First-principles data

- Y4HfN5(110) surface (space group I4/m, No. 87), 5.3 Å film: r2SCAN+SOC electron work function 2.3 eV